Computed values

## rutile TiO2 (P42/mnm), interstitial C, with the pure elements as reservoirs
HSE06 results
remark: a lower state may be missing; not checked against measurements
E_form (EF at midgap): -1.82 eV
thermodynamically stable charge state at EF = E_VBM + Eg/2: 4 e
defect formation energy of the +4 charge state for EF at the valence band edge: -8.64 eV
defect formation energy of the +3 charge state for EF at the valence band edge: -5.62 eV

## dangling bond on a Ga atom back-bonded to two As and one O, near the interface between Al₂O₃ and In₀.₅Ga₀.₅As(001) terminated by cations, 0.5 Å into the In0.5Ga0.5As from interface 2, the lower cation-terminated (001) face of In0.5Ga0.5As against Al2O3, total charge 0, reaction: Ga-H + H2O → Ga-OH + H2
HSE06 results
remark: one path at one site in one model; an end point may not be fully relaxed; not checked against measurements
E_rel of the initial state (ref. charge-neutral passivated site alone and free H₂O): -0.27 eV

## single Ta adatom on bare θ-TaN(0001), ending in Ta
transition-state theory on RPBE with rev-vdW-DF2's prefactor results
remark: the same calculation in r2SCAN+rVV10 missed its lab check on barriers
hopping rate per path in the easiest direction at 25 °C: 1e+09 s⁻¹
hopping rate per path in the easiest direction at 100 °C: 4.3e+09 s⁻¹
hopping rate per path in the easiest direction at 250 °C: 2.3e+10 s⁻¹
hopping rate per path in the easiest direction at 400 °C: 5.7e+10 s⁻¹

## single Ti atom adsorbed on free-standing puckered SnS monolayer
r2SCAN+rVV10 + spin-orbit coupling results
remark: the same atoms are lower as another defect; an unsure charge correction; such values missed their lab check
(2+/+) double donor level above the valence band: 0.57 eV
(2+/+) double donor level below the conduction band: 1.22 eV
vacuum-referenced (+2/+1) charge transition level: -4.39 eV

## alpha-quartz SiO2 (P3221), P on Si's site next to interstitial H, charge -1, spin 1/2, about C1 symmetry, nucleus: O with 2 Si at 1.61 Å, 3.78 Å from the atom with the most spin
r2SCAN on HSE06 geometries results
remark: this charge is never the stable one; in a test radical the isotropic part was over 25% off the all-electron value
isotropic hyperfine interaction with the oxygen-17 nucleus: -7.14 MHz
uniaxial hyperfine constant b of the oxygen-17 nucleus (A∥ = a + 2b): -0.72 MHz

## amorphous-phase InGaZnO₄, In atom (bonded to 6 O; 3.08 Å from the defect) at interstitial H (charge +1; as a hydroxyl; nearest metals Ga at 2.4 Å, Zn at 2.5 Å, Zn at 2.7 Å, Zn at 2.8 Å and Ga at 2.9 Å)
r²SCAN results
remark: such values missed their lab check, which had only other elements; a learned potential made the glass; includes a lasting rearrangement of the glass
quadrupole coupling constant C_Q of ¹¹⁵In: -76 MHz
quadrupolar asymmetry parameter ηQ: 0.80

## gas-phase dissociative electron attachment e⁻ + InMe2(NMe3) → InMe2⁻ + NMe3
ωB97M-V//ωB97X-D3(BJ) results
remark: not checked against measurements
thermochemical reaction threshold ΔE(0 K): -0.55 eV

## aniline adsorbed on Si(100)-(2×1), with one H on each dimer atom, molecular adsorption, coverage 0.85 nm⁻²
RPA@PBEsol//r2SCAN+rVV10 results
remark: not checked against measurements
ΔE_ads (negative means binding): -0.30 eV

## PO⁻ formation through loss of neutral OH in DEA to gaseous PO(OH)
PBE0-D3(BJ)//ωB97X-D3(BJ) results
remark: not checked against measurements
thermochemical reaction threshold ΔE(0 K): 3.41 eV

## a-InGaO (In:Ga = 2:1), O atom (neighbours Ga at 1.81 Å (which has 4 O), In at 2.13 Å (5 O), In at 2.15 Å (7 O); 2.25 Å from the defect) at an O vacancy (charge +2; the missing O was bonded to 2 In and 2 Ga; nearest metals Ga at 2.2 Å, In at 2.6 Å, In at 2.7 Å, Ga at 2.7 Å and Ga at 3.4 Å)
LAK ΔSCF on r2SCAN geometries results
remark: not checked against measurements; a learned potential made the glass; without the cell's charged background, about 0.2 eV higher per unit of positive charge
O 1s binding energy relative to the average for oxygen in the defect-free film: 0.14 eV

## SiCl₂CH₃* → CH₃* + SiCl₂* step on ruthenium/silicon-terminated CsCl-type RuSi(110)
harmonic transition-state theory on r2SCAN+rVV10//rev-vdW-DF2 results
remark: the same calculation in rev-vdW-DF2 missed its lab check on barriers
log10 kf(200 °C) in s⁻¹: -0.5
log10 kf(300 °C) in s⁻¹: 1.7
log10 kf(400 °C) in s⁻¹: 3.3
base-10 logarithm of the per-site reverse rate constant in s⁻¹ at 300 °C and unit coverages: 8.7

## O interstitial in an amorphous In-Ga mixed oxide (In:Ga = 3:1 by moles of metal), at a site where it rests at charge 0 as a peroxide ion, with O bonded to Ga at 2.03 Å, Ga at 2.03 Å, In at 2.22 Å, and O bonded to In at 2.25 Å, In at 2.29 Å, Fermi level at the conduction band minimum, against ½O2
HISS results
remark: a learned potential made the glass; not checked against measurements, and a related check on crystals missed; one site in one model
energy of formation for charge state 0: 0.81 eV
energy of formation for charge state -2: -1.70 eV

## gaseous ReMe4, name: tetramethylrhenium
B2GP-PLYP-D3(BJ)//ωB97X-D3(BJ) results
remark: not checked against measurements
adiabatic ionization energy (AIE): 6.12 eV
vertical first electron affinity: 0.45 eV
adiabatic electron affinity: 0.71 eV
vertical electron detachment energy of the anion: 0.88 eV

## aqueous-phase [Cu(NO₃)(H₂O)₃], tetrahedral, singlet, ligand bound by 1 O; ligand, in any protonation state: nitrate
B3LYP-D4/C-PCM with no outer waters results
Cu–O bond distance to the ligand: 2.151 Å
shortest Cu–Ow bond distance: 2.111 Å
longest Cu–OH2 bond length: 2.151 Å

## NbN/o-HfO₂/NbN stack in short circuit ((001)-oriented Pca2_1 film, Nb-terminated (111) electrodes), abrupt monodomain MFM stack, ferroelectric of 8 cation layers, rs-NbN strained to its lattice, P with respect to cubic fluorite
r2SCAN+rVV10 results
remark: not checked against measurements
out-of-plane zero-field polarization of the structure at the film center, relative to cubic fluorite: 61.0 μC/cm2
electric displacement field at the center of the film: 62.6 μC/cm2
strain normal to the interface at the film's mid-thickness, taking bulk with the same in-plane lattice as zero: -0.3 %
mean out-of-plane polar cation–anion off-centring in the bulk material: 0.29 Å

## beta-Ga2O3 (C2/m), interstitial N, charge -1, on the O site with 3 Ga at 1.84 to 1.94 Å, atom: Ga with 5 O at 1.95 to 2.10 Å and 1 N at 1.99 Å, 2.0 Å from the defect
HSE06 ΔSCF on r2SCAN geometries results
remark: such values missed their lab check, which had only other elements
Ga 2p binding energy shift with respect to the corresponding site in the pristine bulk: -0.50 eV
Ga 2p core-level binding energy shift relative to the average over Ga sites in the perfect crystal: -0.54 eV

## rutile cell of 8 TiO₂ formula units in which tin replaces 4 of the titanium atoms, one special quasirandom structure, stress-free, monoclinic Cm, axes of the ideal rutile cell ordered a ≤ b
PBEsol results
remark: not checked against measurements
unit-cell edge length a: 4.693 Å
cell length b: 4.693 Å
c-axis lattice constant: 3.078 Å
formula-unit volume: 33.90 Å³
largest absolute difference between a cell angle and 90°: 0.4 degrees

## gas-phase reaction Ir(MeCp)(cod) → Ir(MeCp) + cod, cod: 1,5-cyclooctadiene
ωB97M-V//PBE0-D3(BJ) results
remark: not checked against measurements
BDE at 298 K: 490.4 kJ mol⁻¹
Gibbs free energy change of the reaction at 298 K and 1 bar: 422 kJ mol⁻¹
Gibbs free energy change of the reaction at 500 K and 1 bar: 374 kJ mol⁻¹
Gibbs free energy change of the reaction at 700 K and 1 bar: 328 kJ mol⁻¹

## aqueous-phase [Ru(C₄H₅O₄)(OH)(H₂O)₄]+, octahedral, doublet, ligand bound by 1 carboxyl O, protonated at carboxyl O; ligand, in any protonation state: succinate
ωB97M-V/SMD//B3LYP-D4 with no outer waters results
Wiberg bond order between ruthenium and the coordinated carboxyl oxygen: 0.40
Wiberg bond order of the Ru–hydroxide bond: 0.76
lowest Ru–O(H2O) WBI: 0.28
highest WBI among the Ru–H2O bonds: 0.39

## O adatom on clean Cu(110), θ = 0.93 nm⁻²
r2SCAN+rVV10 results
shortest O-Cu bond length between adsorbate and surface: 2.01 Å

## boron nitride (F4̄3m, no. 216), Li at an interstitial site (Liᵢ), q = +1, defect density 1×10²⁰ cm⁻³, without phonon-carrier scattering
HSE06 (partly with r2SCAN force constants) + T-matrix and Boltzmann transport results
remark: the same calculation in r2SCAN missed its lab check on dopants that give free carriers; the defect's scattering is probably a little low
kL (T = 200 K): 1430 W/(m K)
kL (T = 400 K): 493 W/(m K)
kL (T = 600 K): 354 W/(m K)

## amorphous HfO₂ surface bearing 6.7 OH groups per nm², reaction O-H* + MoO2Cl2 → O-MoO2Cl* + HCl at a full inhibitor layer of butanethiol (bound by BuSH + OH* → C4H9S* + H2O; 3.3 per nm²), 1.19 nm² supercell, gas pressure 10 Pa
transition-state theory on r2SCAN+rVV10 results
remark: not checked against measurements; from a constrained structure, not a true saddle; one patch of a glass that a learned potential made; the top may be a constrained point on the way into the layer; with estimated vibrations
log₁₀ of the net reaction rate per surface site (s⁻¹) at 250 °C, side reactions ignored: 0.6
log₁₀ of the net reaction rate per surface site (s⁻¹) at 400 °C, side reactions ignored: 0.4
log₁₀ of the net reaction rate per surface site (s⁻¹) at 550 °C, side reactions ignored: 0.3

## H_i defect in amorphous In-Ga-Zn oxide, cation ratio In:Ga:Zn = 3:1:1, 168-atom supercell, sample 2
HSE06 (relaxed in HSE06) results
remark: a learned potential made the glass; the activation energy is too high, to judge by measurements; the highest saddle's energy is only estimated
activation energy for long-range migration out of the deepest trap site, charge +1: 1.44 eV

## O-terminated TiN(111) with 1 ML O on the sites of the next N layer and H on 1/3 of the O atoms, full inhibitor layer of trimethoxy(propyl)silane (bound by Si(nPr)(OMe)3 + H* → SiC5H13O2* + CH4O), 1.62 nm² supercell, coverage of 1.8 molecules/nm²
r2SCAN+rVV10 results
mean d_Si-O at the adsorbate-surface interface: 1.66 Å
mean Bader charge of the largest adsorbed fragment of a molecule: 0.88 e
Δμz of the cell relative to the uninhibited surface, with z along the outward normal and positive meaning positive end outward: 0.43 e Å